r2SCAN gives N on O's site next to Sc on Hf's site in monoclinic HfO2 (space group P21/c) an E_rel (lowest found at r = 3.84 Å, q = -2, zero at the nearest pair) of -0.20 eV, an E_rel (lowest found at r = 4.02 Å, q = -2, zero at the nearest pair) of -0.18 eV, an E_rel (lowest found at r = 4.24 Å, q = -2, zero at the nearest pair) of -0.20 eV, an E_rel (lowest found at r = 4.36 Å, q = -2, zero at the nearest pair) of -0.22 eV, an E_rel (lowest found at r = 4.45 Å, q = -2, zero at the nearest pair) of -0.20 eV and an E_rel (lowest found at r = 4.49 Å, q = -2, zero at the nearest pair) of -0.16 eV.
r2SCAN predicts that the complex formed by an As-on-N substitution and a Li-on-Ga substitution in GaN (remark: As_N–Li_Ga can rearrange into a lower defect) has an E_rel (lowest found at r = 3.23 Å, q = -2, zero at the nearest pair) of 0.26 eV, an E_rel (lowest found at r = 3.73 Å, q = -2, zero at the nearest pair) of 0.41 eV, an E_rel (lowest found at r = 3.74 Å, q = -2, zero at the nearest pair) of 0.42 eV and an E_rel (lowest found at r = 4.54 Å, q = -2, zero at the nearest pair) of 0.39 eV.